First-principles data

compound; space group; method; enthalpy of mixing ΔH_mix from the Cm end members Nb2AsP and Ta2AsP [meV atom⁻¹]
As1 Nb1 P1 Ta1; Cm; rev-vdW-DF2; 1.635